First-principles data

crystal & symmetry & system & theory & remark & result \\
\hline
monoclinic BaTiF5 & C2/c & neutral interstitial H (H_i), supercell size: 42 atoms & r2SCAN meta-GGA & - & total spin moment ms of the cell 5 μB; maximum local spin moment 0.752 μB \\
rhombohedral Li4CuCl5 & R3m & neutral Cl vacancy defect (Vac_Cl) (site 4 of 5), supercell size: 40 atoms & DFT (PBEsol) & - & total spin moment ms of the cell 1 μB; maximum local spin moment 0.040 μB \\
orthorhombic CuGeO3 & Pmma & Ni substituting for Cu, 1 in 6 & N12 & not the ground state; doubtful: the moment doesn't fit the electron count, so bands are partly filled on this k-mesh & total spin moment ms of the cell 6.739 μB; maximum local spin moment 1.498 μB \\
413 MAX phase Ti4AlN3 & - & Fe on the Ti site (Fe_Ti) (6-fold site), x_Fe = 12.5% & r2SCAN meta-GGA & - & total spin moment ms of the cell 4.014 μB; maximum local spin moment 3.527 μB \\
monoclinic Co3Se4O10Cl2 & C2/m & neutral interstitial H (H_i), supercell size: 38 atoms & r2SCAN+rVV10 & - & total spin moment ms of the cell 17 μB; maximum local spin moment 2.623 μB \\
rhombohedral Mg3MoO6 & R3 & Li on the Mg site (Li_Mg) (site 1 of 3), sublattice concentration 1/21 & r2SCAN meta-GGA & - & total spin moment ms of the cell 1 μB; maximum local spin moment 0.195 μB \\
monoclinic SrPb2O2Cl2 & C2/m & neutral Sr vacancy defect (Vac_Sr), supercell size: 28 atoms & r2SCAN meta-GGA & - & total spin moment ms of the cell 2 μB; maximum local spin moment 0.275 μB \\
monoclinic CsHF & C2/m & Ba on the Cs site (Ba_Cs), sublattice concentration 1/8 & SOGGA & doubtful & total spin moment ms of the cell 0.112 μB; maximum local spin moment 0.001 μB \\
tetragonal Na2TiGeO5 & P4/nmm & neutral Ge vacancy defect (Vac_Ge), supercell size: 36 atoms & DFT-LDA & - & total spin moment ms of the cell 4 μB; maximum local spin moment 0.549 μB \\
zinc-blende SiGe & F-43m & Zn on the Si site (Zn_Si), sublattice concentration 1/27 & SOGGA & doubtful: the moment doesn't fit the electron count, so bands are partly filled on this k-mesh & total spin moment ms of the cell 0.749 μB; maximum local spin moment 0.053 μB \\
RuAl2 & #139 & Bi-for-Al substitution, 1 out of 18 & AM05 & doubtful: the moment doesn't fit the electron count, so bands are partly filled on this k-mesh & total spin moment ms of the cell 0.903 μB; maximum local spin moment 0.117 μB \\
LiZrMn2Se6 & P-3m1 & neutral Se vacancy (next to 3 Zr), 30-atom cell & HSE06 hybrid DFT & doubtful & total spin moment ms of the cell 23 μB \\
rhombohedral RbNaHg2Br6 & R-3 & Ag on the Hg site (Ag_Hg), sublattice concentration 1/8 & AM05 & - & total spin moment ms of the cell 1 μB; maximum local spin moment 0.276 μB \\
trigonal Sr2CN2F2 & P-3m1 & O on the F site (O_F), sublattice concentration 1/8 & DFT (PBEsol) & - & total spin moment ms of the cell 1 μB; maximum local spin moment 0.241 μB \\
thortveitite-type Sc2Ge2O7 & - & vanadium on the Ge site, x_V = 25% & r2SCAN meta-GGA & - & total spin moment ms of the cell 1 μB; maximum local spin moment 0.792 μB \\
AgCuF6 & P312 & neutral O interstitial, 24-atom cell & DFT (PBEsol) & - & total spin moment ms of the cell 0.074 μB; maximum local spin moment 0.596 μB \\
orthorhombic perovskite LaYO3 & - & Ca on the Y site (Ca_Y), sublattice concentration 1/8 & r2SCAN meta-GGA & - & total spin moment ms of the cell 1 μB; maximum local spin moment 0.084 μB \\
γ-InSe & R3m & Ni substituting for In (site 2 of 2), 1 in 14 & DFT-LDA & doubtful & total spin moment ms of the cell 1 μB \\
rhombohedral Mg2Zn2S3Se & R3m & Ga on the Zn site (Ga_Zn) (next to 4 S), sublattice concentration 1/8 & r2SCAN meta-GGA & doubtful: the moment doesn't fit the electron count, so bands are partly filled on this k-mesh & total spin moment ms of the cell 0.630 μB; maximum local spin moment 0.165 μB \\
orthorhombic TiSi3O8 & Pmmm & neutral Si vacancy defect (Vac_Si) (site 1 of 3), supercell size: 36 atoms & LDA+U & doubtful: the moment doesn't fit the electron count, so bands are partly filled on this k-mesh & total spin moment ms of the cell 3.167 μB; maximum local spin moment 0.419 μB \\
rhombohedral TiVO3 & R32 & neutral vanadium vacancy defect (Va_V), supercell size: 40 atoms & TM & doubtful: the moment doesn't fit the electron count, so bands are partly filled on this k-mesh & total spin moment ms of the cell 2.291 μB; maximum local spin moment 1.848 μB \\
H2CuSe2O6 & P21/c & Al substituting for Cu, 1 in 4 & rMS-RPBEl & not the ground state & total spin moment ms of the cell 2 μB; maximum local spin moment 0.518 μB \\
rhombohedral KRhO2 & R-3m & N on the O site (N_O), x_N = 7.14% & DFT-LDA & - & total spin moment ms of the cell 1 μB; maximum local spin moment 0.290 μB \\
AgCu2PS4 & Pmn21 & Fe substituting for Cu, 1 in 8 & DFT-LDA & - & total spin moment ms of the cell 3 μB; maximum local spin moment 2.840 μB \\